DFT results

Y2IrGa3 (space group P63/mmc, No. 194), (10-10) slab, film 9.4 angstroms in thickness / r2SCAN / ⟨dNN⟩: 2.762 Å / slab thickness d between the centres of the outermost atoms: 8.155 Å / shortest interatomic distance d_min: 2.609 Å